{"compound": "monoclinic AgCdInSe₃", "space_group": "Cm, no. 8", "method": "HSE06 with spin-orbit coupling where it matters, at 300 K", "valence-band DOS effective mass m_d* from HSE06 [mₑ]": 1.19}
{"compound": "tetragonal CuGa₃P₂Se₂", "space_group": "P4̄m2, no. 115", "method": "HSE06 with spin-orbit coupling where it matters, at 300 K", "valence-band DOS effective mass m_d* from HSE06 [mₑ]": 0.64}
{"compound": "tetragonal Ca₄ZnO₅", "space_group": "I4, no. 79", "method": "HSE06 with spin-orbit coupling where it matters, at 300 K", "valence-band DOS effective mass m_d* from HSE06 [mₑ]": 12.46, "m*_DOS,e (HSE06) [mₑ]": 0.42}
{"compound": "Ga7BN8", "space_group": "Cm", "method": "HSE06", "valence-band DOS effective mass m_d* from HSE06 [mₑ]": 2.18, "hole Fermi surface complexity factor (HSE06)": 1.5, "smallest eigenvalue of the HSE06 hole effective mass tensor [mₑ]": 1.41, "largest principal hole effective mass (HSE06) [mₑ]": 2.22, "minimum same-k energy spacing between the topmost valence band and the next near the valence band maximum in HSE06 [eV]": 0.01, "assured N_v*K* for holes (HSE06)": 1.5}
{"compound": "orthorhombic Zn₂TiON₂", "space_group": "Cmc2₁, no. 36", "method": "HSE06 with spin-orbit coupling where it matters, at 300 K", "valence-band DOS effective mass m_d* from HSE06 [mₑ]": 2.43}
{"compound": "triclinic CuGe₁₂Si₁₆P₃", "space_group": "P1, no. 1", "method": "HSE06 with spin-orbit coupling where it matters, at 300 K", "valence-band DOS effective mass m_d* from HSE06 [mₑ]": 0.75}
{"compound": "monoclinic Sn₃WO₆", "space_group": "C2/c, no. 15", "method": "HSE06 with spin-orbit coupling where it matters, at 300 K", "valence-band DOS effective mass m_d* from HSE06 [mₑ]": 7.62}
{"compound": "monoclinic AgMgInSe₃", "space_group": "Cm, no. 8", "method": "HSE06 with spin-orbit coupling where it matters, at 300 K", "valence-band DOS effective mass m_d* from HSE06 [mₑ]": 2.23}
{"compound": "trigonal ordered ZnTe₀.₈S₀.₂", "space_group": "P3m1, no. 156", "method": "HSE06 with spin-orbit coupling where it matters, at 300 K", "valence-band DOS effective mass m_d* from HSE06 [mₑ]": 0.41}
{"compound": "rhombohedral Ti₈O₁₃", "space_group": "R3̄, no. 148", "method": "HSE06 with spin-orbit coupling where it matters, at 300 K", "valence-band DOS effective mass m_d* from HSE06 [mₑ]": 0.77}
{"compound": "cubic AcGaO₃", "space_group": "Pm3̄m, no. 221", "system": "carriers: holes", "method": "HSE06 with spin-orbit coupling where it matters, at 300 K", "valence-band DOS effective mass m_d* from HSE06 [mₑ]": 6.18}
{"compound": "monoclinic SrLaMgRuO₆", "space_group": "Pc, no. 7", "method": "HSE06 with spin-orbit coupling where it matters, at 300 K", "remark": "without spin-orbit coupling", "valence-band DOS effective mass m_d* from HSE06 [mₑ]": 5.38}
{"compound": "GaS2", "space_group": "P-1", "method": "HSE06 with spin-orbit coupling where it matters, at 300 K", "valence-band DOS effective mass m_d* from HSE06 [mₑ]": 5.09}
{"compound": "ZnInAsTe", "space_group": "R3m", "method": "HSE06 with spin-orbit coupling where it matters, at 300 K", "valence-band DOS effective mass m_d* from HSE06 [mₑ]": 0.64}
{"compound": "orthorhombic In₂SnSe₄", "space_group": "Pnma, no. 62", "system": "carriers: holes", "method": "HSE06 with spin-orbit coupling where it matters, at 300 K", "valence-band DOS effective mass m_d* from HSE06 [mₑ]": 2.42}
{"compound": "AgZnInSe3", "space_group": "C2221", "system": "carriers: holes", "method": "HSE06 with spin-orbit coupling where it matters, at 300 K", "valence-band DOS effective mass m_d* from HSE06 [mₑ]": 0.60}
{"compound": "orthorhombic ZnBe₂S₃", "space_group": "Fdd2, no. 43", "method": "HSE06 with spin-orbit coupling where it matters, at 300 K", "valence-band DOS effective mass m_d* from HSE06 [mₑ]": 1.12}
{"compound": "calcite-type gallium orthoborate", "method": "HSE06 with spin-orbit coupling where it matters, at 300 K", "valence-band DOS effective mass m_d* from HSE06 [mₑ]": 6.77}
{"compound": "trigonal K₂SnAs₂S₆", "space_group": "P3̄, no. 147", "method": "HSE06 with spin-orbit coupling where it matters, at 300 K", "valence-band DOS effective mass m_d* from HSE06 [mₑ]": 6.76, "m*_DOS,e (HSE06) [mₑ]": 0.50}
{"compound": "tetragonal Ag₂BeSnS₄", "space_group": "I4̄2m, no. 121", "method": "HSE06 with spin-orbit coupling where it matters, at 300 K", "valence-band DOS effective mass m_d* from HSE06 [mₑ]": 1.68}
{"compound": "Ga4Se3S", "space_group": "P63mc", "method": "HSE06 with spin-orbit coupling where it matters, at 300 K", "valence-band DOS effective mass m_d* from HSE06 [mₑ]": 0.78}
{"compound": "Ag2O3", "space_group": "Fdd2", "method": "HSE06 with spin-orbit coupling where it matters, at 300 K", "valence-band DOS effective mass m_d* from HSE06 [mₑ]": 2.05}
{"compound": "zincblende boron monoarsenide", "method": "HSE06 with spin-orbit coupling where it matters, at 300 K", "valence-band DOS effective mass m_d* from HSE06 [mₑ]": 0.55}
{"compound": "cubic CoAsS (cobalt arsenide sulfide)", "space_group": "P2₁3, no. 198", "method": "HSE06 with spin-orbit coupling where it matters, at 300 K", "valence-band DOS effective mass m_d* from HSE06 [mₑ]": 1.39}